DFT results

We ran PBEsol ΔSCF on r²SCAN+rVV10 geometries on an O atom (in a molecule with no bond to the surface; bonded to C and Si; accepting an H bond from O; one of 2 alike) of intact adsorbed SiPh(OMe)3 on amorphous SiO2 with 4.1 OH groups/nm² (adsorbate coverage of 0.69 per nm²) (remark: its lab check passed, but had no case like this; one small patch, and a learned potential made the glass; the surface is metastable, as it has a lower form) and found that its EB(O 1s) (adsorbate-free surface E_vac = 0, calibrated to one experimental line) is 538.28 eV and its ΔBE(O 1s) vs. the substrate peak is 0.12 eV. We ran PBEsol ΔSCF on r²SCAN+rVV10 geometries on a surface O atom (bonded to 3 Al; 3.0 Å below the adsorbate-free surface's top heavy atom) beside reacted HI (split into I (with no bond to the surface) and H (on O)) on amorphous Al2O3 with 7.2 OH groups/nm² (adsorbate coverage of 0.90 per nm²) (remark: its lab check passed, but had no case like this; one small patch, and a learned potential made the glass; the surface is metastable, as it has a lower form; other products may be lower) and found that its EB(O 1s) (adsorbate-free surface E_vac = 0, calibrated to one experimental line) is 535.73 eV and its ΔBE(O 1s) vs. the substrate peak is -0.31 eV. When an O atom (bonded to C and Si, and to Hf of the surface) of intact adsorbed (3-aminopropyl)triethoxysilane on hydroxylated monoclinic HfO2(-111) surface (2.3 terminal OH/nm², 2.3 bridging OH/nm²) (adsorbate coverage of 0.76 per nm²) is calculated with r²SCAN ΔSCF on r²SCAN+rVV10 geometries (remark: its lab check passed, but had no case like this; partly dissociated, with a bond stretched by over 18%; a bond of the surface opens), the EB(O 1s) (adsorbate-free surface E_vac = 0, calibrated to one experimental line) is 536.34 eV, the ΔBE(O 1s) vs. the substrate peak is 1.14 eV, the initial-state component of the O 1s binding energy shift with respect to the substrate line is 0.34 eV and the final-state contribution to the O 1s core-level shift relative to the substrate peak is 0.80 eV.